Simulation summary

Q: What does RPBE give for Mg on the Al site at the Σ3 (112)[1-10] symmetric tilt grain boundary of CsCl-type RuAl (1.15 solutes per nm² of boundary) (remark: not checked against measurements)?
A: The segregation energy from the same sort of site in bulk RuAl (negative if bound) (most stable site) is -0.30 eV.